First-principles data

HSE06 run on Ca2IrRhGe4 [Amm2], Al atom occupying a Ge lattice site (AlGe) (next to 1 Ge, 2 Ir and 1 Rh), substitution level 1/16 (remark: doubtful: it includes the strain energy of another functional's geometry) finished: substitutional energy = -0.51 eV
optPBE-vdW run on Ta3Mo5 [I4mm], Ti atom occupying a Ta lattice site (TiTa) (next to 8 Mo and 6 Ta), substitution level 1/12 (remark: doubtful: it includes the strain energy of another functional's geometry) finished: substitutional energy = 0.06 eV
r2SCAN+D3(BJ) run on ordered Mg0.75Zn0.25O [Cm], Au atom occupying a Mg lattice site (AuMg) (site 1 of 3), substitution level 1/12 (remark: doubtful: it includes the strain energy of another functional's geometry) finished: substitutional energy = 7.83 eV
r2SCAN run on corundum-type In2O3 [R-3c], Cu atom occupying an In lattice site (CuIn), substitution level 1/12 finished: substitutional energy = 3.84 eV
MACE-MPA-0 (machine-learned potential) run on W2MoN3 [P-6m2], C atom occupying a N lattice site (CN) (next to 6 W), substitution level 1/12 finished: substitutional energy = 0.58 eV
r2SCAN+D3(BJ)-ATM run on Cs2KMoF6 [Fm-3m], Ra atom occupying a Cs lattice site (RaCs), substitution level 1/6 finished: substitutional energy = 0.90 eV
PBEsol run on PtCu3Al3 [R3m], Hg atom occupying an Al lattice site (HgAl) (next to 9 Al and 3 Pt), substitution level 1/12 finished: substitutional energy = 1.26 eV
WC run on MgZn5S3Se3 [Cm], Al atom occupying a Zn lattice site (AlZn) (site 4 of 5), substitution level 1/15 (remark: doubtful: it includes the strain energy of another functional's geometry) finished: substitutional energy = 0.98 eV